Simulation summary

When Ca2CdTe3 (Immm) is calculated with WC, the ΔE_f is -1.1 eV/atom.
When Mg2MnWO6 (#14) (ferromagnetically ordered) is calculated with SCAN (remark: doubtful: it includes the strain energy of another functional's geometry), the ΔE_f is -2.5 eV/atom.
When La4InSbSe2 (#10) is calculated with r²SCAN, the ΔE_f is -1.6 eV/atom.
When Hf5SnN8 (#216) is calculated with r²SCAN, the ΔE_f is -1.5 eV/atom.
We ran r²SCAN on ZrTaSnTe6 (#8) (remark: doubtful: it includes the strain energy of another functional's geometry) and found that its ΔE_f is -0.5 eV/atom.
When Pb4SnS2Se3 (R-3m) is calculated with PET-OMat-S (machine-learned potential), the ΔE_f is -0.5 eV/atom.
We ran BEEF-vdW on Hf2RuGe2 (#127) and found that its ΔE_f is -0.6 eV/atom.
We ran WC on Ru2CoAl4 (P4/mmm) and found that its ΔE_f is -0.5 eV/atom.
We ran SCAN on Sn3S2Se4 (#164) (33% unlike-species pairs, P-3m1 ordering) (remark: doubtful: it includes the strain energy of another functional's geometry) and found that its ΔE_f is -0.4 eV/atom.
When Au2CdTe2 (P21/m) is calculated with r²SCAN, the ΔE_f is -0.1 eV/atom.
We ran vdW-DF-C09 on Ag12In3Bi (#229) (remark: doubtful: it includes the strain energy of another functional's geometry) and found that its ΔE_f is 0.0 eV/atom.
We ran HSE06 on PdPtSi (#129) (remark: doubtful: it includes the strain energy of another functional's geometry) and found that its ΔE_f is -0.8 eV/atom.
When Sc4AuCu2Zn (#166) is calculated with PBEsol, the ΔE_f is -0.4 eV/atom.
When Cu2ZnPbS4 (Ama2) is calculated with r²SCAN, the ΔE_f is -0.4 eV/atom.
When Ti3NbCN3 (#38) is calculated with LAK (remark: doubtful: it includes the strain energy of another functional's geometry), the ΔE_f is -1.5 eV/atom.
When ZnPb4S5 (#166) is calculated with r²SCAN, the ΔE_f is -0.6 eV/atom.
We ran PBEsol on Zn4As (#221) and found that its ΔE_f is 0.6 eV/atom.
We ran PBEsol on AuCd5Ga4 (#166) and found that its ΔE_f is 0.0 eV/atom.
When Ta4FeIr3 (I4/mmm) is calculated with HSE06, the ΔE_f is -0.4 eV/atom.
We ran WC on Ti2Co3Al (R-3m) and found that its ΔE_f is -0.4 eV/atom.
We ran LDA on Pb2LaTaO6 (R-3) (remark: doubtful: it includes the strain energy of another functional's geometry) and found that its ΔE_f is -2.6 eV/atom.
We ran OFR2 on NiCu3 (Pmm2) and found that its ΔE_f is 0.0 eV/atom.
When IrPt (#221) is calculated with RPA@r2SCAN (remark: doubtful: it includes the strain energy of another functional's geometry), the ΔE_f is 0.4 eV/atom.
When MoPt3Ni (#15) is calculated with PET-OMat-S (machine-learned potential), the ΔE_f is -0.2 eV/atom.